First-principles data

[SevenNet-0+D3(BJ) (machine-learned potential)] H8PNF2 in F-43m, No. 216 (remark: doubtful: the cell and its end members may not have kept one structure): alloy formation enthalpy from the P-43m parent compounds H4NF and H4PF = 1.224 meV/atom